compound & system & method & remark & transition-state energy relative to the adsorbed state [eV] & transition-state energy relative to the separated reactants [eV] \\
\hline
methylated a-SiO$_2$ representing SiOCH, with surface densities of 2.8 nm⁻² for Si-CH$_3$ and 1.4 nm⁻² for OH & reaction O-H* + SiMe3(NEt2) → O-SiMe3* + HNEt2 (SiMe3(NEt2) = (diethylamino)trimethylsilane), A = 1.45 nm² per cell & r²SCAN+rVV10 & this method missed its lab check on barriers; one patch of a glass that a learned potential made; the slab may have a lower form & 0.50 & -0.38 \\